Simulation summary

Compound & Symmetry & Theory & Remark & Magnetic moment per atom [μB/atom] \\
\hline
La2ZnO3S & R3m & r2SCAN & - & 0.0 \\
Cd2(PO4)(OH) & P-1 & r2SCAN+rVV10 & - & 0.0 \\
ThPtGaGe2 & I4mm & r2SCAN+rVV10 & - & 0.0 \\
W$_{7}$Mo$_{2}$Ge & P$\bar{4}$m2 & r2SCAN & - & 0.0 \\
Ni$_{4}$GeSi & Pmn2$_{1}$ & r2SCAN & - & 0.0 \\
corundum-type Mg$_{4}$Ta$_{2}$O$_{9}$ & P$\bar{3}$c1 & r2SCAN & - & 0.0 \\
Zn$_{2}$OF$_{2}$ & P$\bar{3}$m1 & r2SCAN+rVV10 & - & 0.0 \\
BOF & Pca2$_{1}$ & r2SCAN+D4 & - & 0.0 \\
Li$_{2}$SO$_{4}$ & Fd$\bar{3}$m & r2SCAN & - & 0.0 \\
HfSi$_{2}$ & Fddd & r2SCAN & - & 0.0 \\
Ba$_{3}$Gd$_{4}$O$_{9}$ & R3 & r2SCAN & - & 0.0 \\
Ba2IrPtGa2 & P21 & r2SCAN+rVV10 & - & 0.0 \\
HfTeO4 & Pca21 & r2SCAN+rVV10 & - & 0.0 \\
YNi$_{2}$Th$_{2}$N$_{5}$ & Immm & r2SCAN & - & 0.0 \\
Cu$_{6}$Ga$_{4}$S$_{9}$ & P1 & LDA & - & 0.0 \\
CoNiSi & P$\bar{6}$2m & r2SCAN & - & 0.1 \\
Ba$_{4}$Sr$_{2}$Al$_{9}$ & R$\bar{3}$m & r2SCAN & - & 0.0 \\
Zn$_{2}$Th$_{5}$As$_{2}$N$_{6}$ & R$\bar{3}$m & r2SCAN & - & 0.0 \\
LaTaO$_{2}$F$_{4}$ & C2/m & r2SCAN+rVV10 & - & 0.0 \\
SrSbF5 & Pbcm & r2SCAN+rVV10 & - & 0.0 \\
Ba2Si & Pnma & PBE & - & 0.0 \\
hexagonal La$_{2}$O$_{2}$S & P$\bar{3}$m1 & r2SCAN & - & 0.0 \\
Ni$_{3}$Ga$_{4}$Ge$_{3}$ & Im$\bar{3}$m & r2SCAN & - & 0.0 \\
PbZrF$_{6}$ & C2/m & r2SCAN & - & 0.0 \\
ThVN3 & R3c & r2SCAN & - & 0.0 \\
NdVO4 & P6222 & r2SCAN & 4f moments left out & 0.0 \\
LiIr$_{2}$Zn & P$\bar{3}$m1 & r2SCAN & - & 0.0 \\
ZrNi$_{2}$As & Fm$\bar{3}$m & PBE & - & 0.0 \\
BaTh2N3 & P-3m1 & PBE & - & 0.0 \\
RbAlSi & P4/nmm & r2SCAN & - & 0.0 \\
ZnThN$_{2}$ & P3m1 & HSE06+D3 & - & 0.0 \\
HfGe2N4 & P-3m1 & r2SCAN+rVV10 & - & 0.0 \\